Computed values

* hexagonal BeO (11-20) on top of hexagonal CuI (10-10): r2SCAN+rVV10 with HSE06 band edges valence-band edge of the film above that of the substrate -3.26 eV, conduction-band edge of the film above that of the substrate 3.74 eV
* TiSi2 (010) (Cmcm)/cubic CaS (100) stack: r2SCAN+rVV10 with HSE06 band edges (remark: this method failed a lab check: a barrier's change between two metals on one substrate) n-SBH 0.853 eV, p-SBH 2.54 eV
* hexagonal Mg (0001)/trigonal MgO2H2 (0001) junction: r2SCAN+rVV10 shortest interatomic distance across the interface 3.13 Å, interface dipole (ID) 0.575 eV
* CaMg–a-HfO2 interface: r2SCAN (remark: a learned potential made the glass) vacuum work function of the electrode cleaved from the insulator 2.84 eV
* hexagonal In2 Pt3 (No. 194), partner: Al(111): r2SCAN+rVV10 r2SCAN+rVV10 work of adhesion W_ad with Al(111) 3.23 J m-2, ratio of work of adhesion to work of cohesion for the interface with Al(111) (DFT, r2SCAN+rVV10) 1.47, r2SCAN+rVV10 interfacial energy with Al(111) -0.77 J m-2
* F-43m CdTe(111)B on Pnma BaI2(001): r2SCAN+rVV10 work per unit area to separate the interface into two free surfaces 0.434 J m-2, shortest interatomic distance across the interface 2.85 Å, interface dipole (ID) 1.09 eV
* In0.9375Al0.0625As0.3125P0.6875/ZnSe0.25Te0.75 on a (110) InAs0.5P0.5 substrate: HSE06 with spin–orbit coupling (remark: this method failed a lab check: barrier for electrons) conduction-band edge of the second layer above that of the first layer 0.916 eV
* tetragonal P1 Zr3 (No. 82): r2SCAN D_calc 6.37 g/cm3, decomposition energy ΔE_d (compound minus competing phases) 27 meV/atom, crystal binding energy relative to isolated atoms 6.03 eV atom⁻¹, density of states at the Fermi energy 0.57 per eV per atom